First-principles data

Compound  Symmetry  Functional  Bulk modulus B0 [GPa]
AgHg2GaSe2S2  Cm  PBEsol  46